Calculated properties

r2SCAN+rVV10 run on rhombohedral I1 K3 Na2 Se4 [R-3m, no. 166] finished: calculated energy gap = 1.3 eV
r²SCAN run on cubic Cd2 Na1 [Fd-3m, no. 227] finished: total magnetic moment per atom = 0.0 μB per atom
HSE run on trigonal Cs1 Cu3 O2 [P-3m1, no. 164] finished: calculated energy gap = 2.9 eV
DD-r2SCANH run on tetragonal Be1 O8 Si1 V2 [P-4, no. 81] finished: calculated energy gap = 7.0 eV
PBEsol+DMFT at 600 K, paramagnetic run on orthorhombic Fe2 O5 Sr3 [Immm, no. 71], double counting: following, kelvin: 600 finished: paramagnetic DFT+DMFT gap = 1.5 eV, largest dynamically screened local magnetic moment along a single axis in the paramagnetic phase (DMFT) = 3.8 Bohr magnetons, maximum instantaneous local moment along a single axis (DMFT) = 3.86 Bohr magnetons
r²SCAN run on BaPt4Ge12 [Im-3] finished: heat of formation = -0.4 eV atom⁻¹
spin-polarised G0W0@r2SCAN run on titanite-type MnSi2O5, start: r²SCAN finished: G0W0 quasiparticle energy of the lowest unoccupied d level measured from E_C (r2SCAN start) = 0.00 eV
r2SCAN+rVV10 run on Na4CdAs2 [R-3m] finished: heat of formation = -0.5 eV atom⁻¹
r²SCAN run on HfZrZn2 [Fm-3m] finished: heat of formation = -0.3 eV atom⁻¹
HSE run on cubic Ag1 Ir1 Te2 [Fd-3m, no. 227] finished: calculated energy gap = 0.0 eV
GGA-PBE run on monoclinic Ga1 Mo1 O7 V1 [Pm, no. 6] finished: density = 1.65 g/cm^3, E_compound − E_competing phases = 69 meV per atom, cohesive energy (E_coh) = 5.62 eV atom⁻¹
r²SCAN run on tetragonal Na1 Te1 [I4/mcm, no. 140] finished: total magnetic moment per atom = 0.0 μB per atom
r²SCAN run on monoclinic Hg1 S3 Sr2 [C2, no. 5] finished: cell volume per atom = 27 Å³/atom
r2SCAN+rVV10 run on monoclinic Cu1 O4 Pd1 Sr2 [P21/m, no. 11] finished: cell volume per atom = 14 Å³/atom
r²SCAN run on orthorhombic Ge2 Rh1 Sc1 [Pnma, no. 62] finished: heat of formation = -0.8 eV atom⁻¹
r²SCAN run on cubic Co1 O6 Pb2 Ta1 [Fm-3m, no. 225] finished: density = 10.41 g/cm^3, cohesive energy (E_coh) = 5.42 eV atom⁻¹
r2SCAN+U run on FeNbI6 [Cm] (remark: the magnetic order is undecided) finished: largest site-resolved magnetic moment = 3.63 Bohr magnetons, saturation magnetisation μ_0M_s = 0.00 T, energy of the lowest non-ferromagnetic order relative to the ferromagnetic state = -1 meV per magnetic atom
r²SCAN run on trigonal Al2 C2 Cr1 V3 [P3m1, no. 156], non-spin-polarized finished: density = 5.07 g/cm^3, cohesive energy (E_coh) = 5.45 eV atom⁻¹, N(E_F) = 0.59 per eV per atom
PBEsol+DMFT at 600 K run on monoclinic Bi2 F2 Mn3 O8 [C2/m, no. 12], double counting: following, kelvin: 600 finished: smaller of the magnetic-ion shares of the valence and conduction band edge states in DMFT, taken as 0 when no gap exists or a wide band sets it = 49 %
GGA-PBE run on tetragonal Ca1 Cu1 Ge2 Mn1 [I-4m2, no. 119] finished: largest site-resolved magnetic moment = 3.12 Bohr magnetons, saturation magnetisation μ_0M_s = 0.00 T, absolute DOS spin polarization at E_F = 0.0 %, energy of the lowest non-ferromagnetic order relative to the ferromagnetic state = -7 meV per magnetic atom
r²SCAN run on B2O3 [C2] finished: heat of formation = -2.5 eV atom⁻¹; vs lab value: B2O3 (phase not stated): formation enthalpy -1272.8 kJ/mol (298 K)
r²SCAN run on orthorhombic B1 C2 Na1 O6 [C2221, no. 20] finished: cell volume per atom = 12 Å³/atom
r2SCAN+rVV10 run on tetragonal Cl2 Cu1 O2 Sr2 [I4/mmm, no. 139] finished: calculated minimum direct band gap = 1.25 eV
GGA-PBE run on Eu9O8Cl2 [R-3m] finished: largest site-resolved magnetic moment = 6.61 Bohr magnetons, saturation magnetisation μ_0M_s = 2.08 T, absolute DOS spin polarization at E_F = 86 %, energy of the lowest non-ferromagnetic order relative to the ferromagnetic state = 0.0 meV per magnetic atom
r2SCAN+U run on Cu3Ti2F14 [P-1] finished: cell volume per atom = 16 Å³/atom
r²SCAN run on trigonal F6 Mn2 V1 [P-31m, no. 162] finished: largest site-resolved magnetic moment = 4.23 Bohr magnetons, saturation magnetisation μ_0M_s = 0.73 T, energy of the lowest non-ferromagnetic order relative to the ferromagnetic state = -17.5 meV per magnetic atom
r2SCAN+U run on monoclinic F6 Mn1 Na3 [P21/c, no. 14] (remark: the magnetic order is undecided) finished: largest site-resolved magnetic moment = 3.30 Bohr magnetons
r²SCAN run on LuUF6 [P21/m] (remark: the magnetic order is undecided) finished: total magnetic moment per atom = 0.4 μB per atom
r2SCAN+rVV10 run on orthorhombic Br3 Li1 Pb1 [Cmcm, no. 63] finished: heat of formation = -1.3 eV atom⁻¹
r²SCAN run on cubic Co2 Ge1 Li1 [Fm-3m, no. 225] finished: largest site-resolved magnetic moment = 0.60 Bohr magnetons, saturation magnetisation μ_0M_s = 0.00 T, absolute DOS spin polarization at E_F = 0.0 %, energy of the lowest non-ferromagnetic order relative to the ferromagnetic state = -6 meV per magnetic atom
r2SCAN+D4 run on monoclinic F2 S2 [C2, no. 5] finished: density = 2.05 g/cm^3, E_compound − E_competing phases = 172 meV per atom
r²SCAN run on MnRhP [P-62m] finished: total magnetic moment per atom = 0.0 μB per atom; vs lab value: saturation moment per atom 1 μB (Fe2P type)